DFT results

According to RPBE ΔSCF on r2SCAN+rVV10 geometries, an S atom (bonded to 3 O and C) of intact adsorbed MeSO3H on O-precovered Ru(0001) (0.25 ML, hcp sites, 2×2) (adsorption density 0.99 nm⁻²) (remark: its lab check passed, but had no case like this; at best metastable, as a reacted form is lower) has a S 2p3/2 core-level binding energy (CLBE, Fermi-level reference, aligned to one measured peak) of 168.16 eV.